Computed values

- Zr5AlSb3 (space group P63/mcm, hexagonal), DFT-r2SCAN optimised crystal structure: r2SCAN with spin–orbit coupling + Boltzmann transport with a constant mean free path (remark: the same calculation in r2SCAN missed its lab check) weak-field ordinary Hall coefficient at 295 K with the magnetic field along the a axis 4.42 ×10⁻¹⁰ m³/C, ordinary Hall resistivity per unit field ρ_H/B at 295 K for weak B along c (negative for electron-like conduction) -13.0 ×10⁻¹⁰ m³/C, orientationally averaged weak-field ordinary Hall coefficient at 295 K -1.37 ×10⁻¹⁰ m³/C
- reaction Ni(tmeda)(C2H5)Cl* → Ni(tmeda)(C2H4)Cl* + H* on Al/Ni-terminated NiAl(110), tmeda: tetramethylethylenediamine: harmonic transition-state theory on optB88-vdW//rev-vdW-DF2 (remark: the same calculation in rev-vdW-DF2 missed its lab check on barriers; a bond is so stretched that an adsorbate may be little more than its pieces) log10 of the backward rate constant in site⁻¹ s⁻¹ at 300 °C and unit coverages -3.9
- Heusler LuCu2In (space group Fm-3m): r2SCAN (remark: not checked against measurements) areal ballistic conductance for transport normal to the (001) plane 0.527 ×10¹⁵ S/m², areal ballistic conductance for transport normal to the (110) plane 0.536 ×10¹⁵ S/m², areal ballistic conductance for transport normal to the (111) plane 0.572 ×10¹⁵ S/m², average Sharvin conductance per unit area over all plane orientations 0.546 ×10¹⁵ S/m²
- a-InZnO (In:Zn = 1:3), Zn atom (bonded to 4 O; 3.92 Å from the defect) at an O vacancy (charge +2; the missing O was bonded to 4 Zn; nearest metals Zn at 2.4 Å, Zn at 2.5 Å, Zn at 2.5 Å, Zn at 2.6 Å and Zn at 2.8 Å): LAK on r2SCAN geometries (remark: such values missed their lab check; a learned potential made the glass) C_Q(⁶⁷Zn) -17.4 MHz
- gaseous AlF(OH)2, name: fluorodihydroxoaluminium: CCSD(T)//ωB97X-D3(BJ) (remark: not checked against measurements) vertical ionization potential 12.54 eV, adiabatic ionization energy (AIE) 11.65 eV, adiabatic electron affinity 0.28 eV, vertical photodetachment energy of the anion 1.29 eV
- an O vacancy holding one H in amorphous In-Sn-Zn oxide (In:Sn:Zn = 3:1:2): HSE06 (relaxed in HSE06) (remark: a learned potential made the glass; not checked against measurements; leaves out levels buried in the valence band; some of its traps are shallow in r2SCAN, and may ionise in a larger cell) scatter (standard deviation) over sites of the occupied Kohn-Sham defect level, q = -1 0.24 eV
- GaN/Si3N4 heterostructure formed on the polar surfaces of GaN, mean line of the regular Ga atoms inside the GaN in a stack: PBEsol ΔSCF on HSE06 geometries (remark: one small model of the interface) Ga 2p core-electron binding energy shift (ΔCEBE) from gas-phase GaCl3 (vacuum-level reference) to the solid (GaN VBM reference) -10.24 eV
- 4H-silicon carbide, pair made of N in an interstitial position and N in an interstitial position, 4H polytype, charge 0, C1 symmetry, local vibrational mode: the 5th highest of 5 found about its light atoms, in a phonon gap: r2SCAN fraction of the mode's kinetic energy on a Si atom 1.66 Å from the defect's N atom 0.17, fraction of the mode's kinetic energy on a C atom 1.43 Å from the defect's N atom 0.15, kinetic energy fraction of the mode localized on a C atom near the defect 0.12, fraction of the mode's kinetic energy on the defect N atom that is closer to its nearest C 0.10, fraction of the mode's kinetic energy on a Si atom 1.65 Å from the defect's N atom 0.08, fraction of the mode's kinetic energy on a C atom 1.46 Å from the defect's N atom 0.05
- the gas-phase dissociative electron attachment e⁻ + Ir(NMe2) → Ir + NMe2⁻: ωB97M-V//ωB97X-D3(BJ) (remark: not checked against measurements) thermochemical threshold at 0 K 2.27 eV
- unsupported 5-cation-layer Hf0.5Zr0.5O2 (101) slab cleaved from the monoclinic P21/c phase, layered order with Hf and Zr each on every other plane, no surface passivation: r2SCAN+rVV10 (remark: not checked against measurements; the k-mesh can miss a band edge) electron affinity (EA) from the bulk conduction band minimum, higher-vacuum-level face 3.03 eV, electron affinity measured from the bulk E_C to the lower of the two surface vacuum levels 2.33 eV
- wurtzite GaN (space group P63mc), Os on Ga's site, net spin 1 μB at charge +2 and 0 μB at charge +1: HISS (remark: such values missed their lab check) emission FWHM at 0 K for electron capture in charge state +2 0.43 eV, PL FWHM (0 K, hole capture, initial charge +1) 0.40 eV
- the reaction CH3CH2CH3* → CH3CHCH3* + H* on Si/Ti-terminated C54-TiSi2(131) (axes a < b < c): RPBE//rev-vdW-DF2 energy barrier for the surface reaction from the adsorbed initial state 1.17 eV, apparent activation barrier, referenced to the gas-phase reactant 1.13 eV
- gaseous MoCpMe(CO), name: carbonyl(cyclopentadienyl)(methyl)molybdenum: r2SCAN-D4//ωB97X-D3(BJ) (remark: not checked against measurements; a ground state's spin is unsure) vertical ionization potential 6.99 eV, adiabatic ionization energy (AIE) 6.29 eV, vertical electron affinity 1.01 eV, adiabatic electron affinity 1.23 eV
- 4-formula-unit SrTiO3 perovskite supercell with 1 La substituted for Sr and 1 Al for Ti, lowest arrangement found, (001) film clamped to the lattice of SrVO3, space group P2, pseudocubic axes a ≤ b: PBEsol on r2SCAN+rVV10 geometries (remark: this method missed its lab check; for one orientation of the dopants) a-axis high-frequency permittivity ε_∞ 5.67, ε_∞ (E ∥ b) 5.80, c-axis electronic dielectric constant 5.69
- pristine NiSi(010) in the Pnma setting with b as the smallest lattice parameter, surface Ni atom (bonded to 4 Si, and to F of the adsorbate; 0.2 Å above the adsorbate-free surface's top heavy atom) beside reacted MoF6 (split into F4Mo (on Ni and Si) and 2 × F (on Si)), at a coverage of 0.89/nm²: r2SCAN+rVV10 (remark: the thin slab distorts; the surface is metastable, as it has a lower form; other products may be lower) minimum Ni–Si bond length 2.28 angstrom, maximum Ni–Si bond length 2.42 angstrom, substrate–adsorbate bond distance d(Ni–F) 2.06 angstrom
- reversible dissociation of H2SO3(aq) to HSO3⁻(aq) and H⁺(aq), ligand, in any protonation state: sulfite: DLPNO-CCSD(T)/CBS//B3LYP-D4 plus ωB97M-V/SMD solvation with no outer waters and a literature proton hydration energy (remark: the same calculation in ωB97M-V/SMD missed its lab check; the method's mean absolute error on like measurements is 3.2 log units) acid dissociation exponent at 25 °C -1.3
- wurtzite ZnO:Mg with 50% cation substitution and Mg columns running along the c axis, no applied stress, Zn24Mg24O48 supercell, polarity inversion in 48 f.u. via the lowest-energy unconstrained route found: HSE06 on r2SCAN+rVV10 geometries (remark: not checked against measurements; its saddle is one of uniform reversal) transition-state energy for polarization switching, relative to the initial polar state 52.0 meV per formula unit
- F on O's site in amorphous In-Ga-Zn oxide (In:Ga:Zn = 5:1:3), at an O site originally bonded to Ga at 1.88 Å, In at 2.16 Å, In at 2.18 Å, In at 2.23 Å, Fermi level at the conduction band minimum, against ½F2 and ½O2: HSE06 (relaxed in HSE06) (remark: a learned potential made the glass; not checked against measurements; one site in one model) formation energy of the defect in the +1 charge state -1.25 eV
- θ-CuAl2 (space group I4/mcm), Ni on Al's site: PBEsol (remark: not checked against measurements) V_rel -7.4 Å^3, slope of the defect formation energy versus biaxial strain in the (001) plane (tensile positive) 19 meV/%, dE_f/dε (uniaxial stress ∥ [100], tensile ε > 0) 6 meV/%
- sinoite (disilicon dinitride oxide), substitutional Sn on the Si site, Δμ_i = 0 for all elements, relative to the elemental phases: rev-vdW-DF2 with HSE06 band edges (remark: not converged with the cell's size; not checked against measurements) E_form (E_F at midgap) 4.46 eV, energetically most favorable charge state, Fermi level halfway between VBM and CBM 0.00 e
- a-Al2O3 (7.2 OH/nm²), reaction MoCl5 → MoCl4* + Cl* at a full inhibitor layer of benzotriazole (bound by benzotriazole + OH* → C6H4N3* + H2O; 3.6 per nm²), less one molecule per cell,, lateral cell area 1.11 nm², under 10 Pa of gas: transition-state theory on r2SCAN+rVV10 (remark: not checked against measurements; a product has no bond to the surface, and might desorb; an unconfirmed saddle; one patch of a glass that a learned potential made; other bonds change too; the slab has a lower form; with estimated vibrations) log10 of the backward rate constant (s⁻¹) at 400 °C 1.6
- silicon, substitutional Ir: HSE06 ZPL of the conduction-band-to-defect transition (initial charge state +1) 0.59 eV
- zinc oxide, pair made of a vacancy on the Zn sublattice and substitutional In on the Zn site, charge 0, spin 1/2, about C1 symmetry, nucleus: In with 4 O at 1.98 to 2.16 Å, part of the defect, 4.56 Å from the atom with the most spin: HSE06 (remark: the isotropic part lacks core polarization) A(¹¹⁵In) principal value (smallest in magnitude) -3.21 MHz, principal ¹¹⁵In hyperfine coupling constant of intermediate magnitude -3.53 MHz, A(¹¹⁵In) principal value (largest in magnitude) -3.72 MHz
- gas-phase reaction In(OiPr)3 → In(OH)(OiPr)2 + propene: CCSD(T)//PBE0-D3(BJ) (remark: not checked against measurements) ΔH‡ (298 K), one step 254.2 kJ/mol
- Cl_O in amorphous In-Zn oxide (In:Zn = 5:1), on a threefold O site with In neighbors at 2.04, 2.07 and 2.11 Å in the pristine host, Fermi energy at the conduction band edge, with respect to ½Cl2 and ½O2: DD-PBE0 (remark: a learned potential made the glass; not checked against measurements; one site in one model) formation energy of the defect in the +1 charge state 1.29 eV, formation energy of the defect in the -1 charge state 4.26 eV
- Hdmap adsorbed on Ni(111), Hdmap: 1-dimethylamino-2-propanol: detailed balance with unit sticking on rev-vdW-DF2 (remark: this method missed its lab check on binding energies) log10(k_d/s⁻¹) for desorption at 200 °C 6.7, log10(k_d/s⁻¹) for desorption at 300 °C 8.6, log10(k_d/s⁻¹) for desorption at 400 °C 9.9
- reaction N(CH3)2* + NH3* → HN(CH3)2* + NH2* on N-terminated ε-TaN(10-11): optB88-vdW//rev-vdW-DF2 (remark: not checked against measurements) reaction energy for separately adsorbed reactants and products -0.35 eV
- SH⁻ + Ta(SH)2 fragmentation channel in DEA to gaseous Ta(SH)3: ωB97M-V//ωB97X-D3(BJ) (remark: not checked against measurements; a ground state's spin is unsure; the neutral has a lower form) thermochemical threshold at 0 K 1.51 eV
- aqueous conversion of [W(OH)4(H2O)2] (distorted octahedral, triplet) to [W(OH)4(H2O)] (trigonal bipyramidal, triplet), stoichiometry completed with H₂O(l): ωB97M-V/SMD//B3LYP-D4 with no outer waters (remark: not checked against measurements) standard ΔG at 25 °C 7.5 kJ/mol
- bare buckled-dimer Ge(100), p(2×2) cell, following HCl adsorption to 6.3 × 10¹⁴ molecules cm⁻², removal of one surface atom as GeCl2(g), lateral cell area of 1.28 nm²: HSE06//r2SCAN+rVV10 (remark: not checked against measurements; a rebuilt layer, which a real surface needn't reach; an upper bound) energy of removal at the most favourable site found, using surface ligands where any are needed 0.51 eV
- a single Co adatom on one layer of pseudomorphic Ir on Ru(0001): RPBE (remark: not checked against measurements; the added element's arrangement is assumed) minimum activation energy for surface diffusion by hopping 0.225 eV
- Cl adatom on clean rutile GeO2(110), surface coverage 0.93 /nm²: r2SCAN+rVV10 closest bonding distance of adsorbate Cl to surface Ge 2.35 angstrom